{"compound": "strontium nickel niobium oxide (Sr₂NiNbO₆)", "space_group": "No. 87", "method": "HSE06", "computed band-gap energy [eV]": 0.83}
{"compound": "rubidium chromium selenide (RbCr₃Se₃)", "space_group": "No. 176", "method": "r²SCAN", "computed band-gap energy [eV]": 0.88}
{"compound": "Ag1 Ba1 La1 Se1 Te2", "space_group": "No. 63", "method": "HSE06", "computed band-gap energy [eV]": 1.66}
{"compound": "erbium copper sulfide (ErCuS₂)", "space_group": "No. 62", "method": "HSE06", "remark": "4f levels left out", "computed band-gap energy [eV]": 2.66}
{"compound": "magnesium cadmium zinc selenide (Mg₂CdZn₂Se₅)", "space_group": "No. 44", "method": "HSE06", "computed band-gap energy [eV]": 2.46}
{"compound": "B2 Fe1 O6 Sn1", "space_group": "No. 2", "method": "HSE06", "computed band-gap energy [eV]": 3.02}
{"compound": "neptunium vanadium chloride (Np₂VCl₈)", "space_group": "No. 12", "method": "HSE06", "computed band-gap energy [eV]": 3.00}
{"compound": "KIrF5", "space_group": "C2/c", "method": "HSE06", "computed band-gap energy [eV]": 2.50}
{"compound": "FeZrBr6", "space_group": "C2/c", "method": "HSE06", "computed band-gap energy [eV]": 3.07}
{"compound": "RbLiPuCl6", "space_group": "P-31c", "method": "HSE06", "computed band-gap energy [eV]": 2.91}
{"compound": "CuSbF₆ (cuprous hexafluoroantimonate)", "space_group": "No. 163", "method": "HSE06", "computed band-gap energy [eV]": 0.86}
{"compound": "C13H11BrO2", "space_group": "P21", "method": "r2SCAN+rVV10", "computed band-gap energy [eV]": 2.14}